First-principles data

MnCoP(010) slab in Pnma, #62, 5.2 Å thick film by GGA-PBE => mean NN distance 2.242 Å, film thickness t from the outermost nuclear positions 3.598 Å, smallest interatomic separation 2.150 Å
Ta<sub>2</sub>ReRu(110) slab in Fm-3m, #225, 6.8 Å thick film by GGA-PBE => mean NN distance 2.701 Å, film thickness t from the outermost nuclear positions 4.495 Å, smallest interatomic separation 2.653 Å
C in R-3m, #166, sheet, 2 layers thick by rev-vdW-DF2 => mean NN distance 1.423 Å, vertical distance between the top and bottom atoms 3.578 Å, average interlayer spacing 3.578 Å
Fe<sub>2</sub>GaN(100) slab in P2<sub>1</sub>, #4, 8.1 Å thick film by GGA-PBEsol => mean NN distance 1.924 Å, film thickness t from the outermost nuclear positions 7.301 Å, smallest interatomic separation 1.794 Å
PtPdSi(110) slab in F-43m, #216, 10.1 Å thick film by GGA-PBE => mean NN distance 2.446 Å, film thickness t from the outermost nuclear positions 8.123 Å, smallest interatomic separation 2.416 Å
WMoS<sub>3</sub>Se in Cm, #8, sheet, 1L nanosheet by PBE+D3(BJ) => mean NN distance 2.423 Å, vertical distance between the top and bottom atoms 3.300 Å, lattice constant a 3.190 Å, unit cell dimension b 5.516 Å
ZrS in P4/nmm, (001) surface, 21.4 Å film by DFT-LDA => mean NN distance 2.557 Å, film thickness t from the outermost nuclear positions 19.21 Å, smallest interatomic separation 2.510 Å
Pd<sub>2</sub>SiGe(010) slab in Pmc2<sub>1</sub>, #26, 12.3 Å thick film by GGA-PBEsol => mean NN distance 2.431 Å, film thickness t from the outermost nuclear positions 11.11 Å, smallest interatomic separation 2.349 Å
SrPb(010) slab in Cmcm, #63, 6.1 Å thick film by GGA-PBEsol => mean NN distance 3.291 Å, film thickness t from the outermost nuclear positions 3.096 Å, smallest interatomic separation 3.132 Å
Ga<sub>3</sub>NPAs(010) slab in Cm, #8, 5.5 Å thick film by GGA-PBEsol => mean NN distance 2.076 Å, film thickness t from the outermost nuclear positions 4.455 Å, smallest interatomic separation 1.861 Å
α-LiGaO2 in R-3m, (11-20) surface, 4.4 Å film by GGA-PBEsol => mean NN distance 1.895 Å, film thickness t from the outermost nuclear positions 2.899 Å, smallest interatomic separation 1.809 Å
TaNbN<sub>2</sub>(11-20) slab in P-6m2, #187, 4.4 Å thick film by GGA-PBEsol => mean NN distance 2.094 Å, film thickness t from the outermost nuclear positions 2.776 Å, smallest interatomic separation 2.038 Å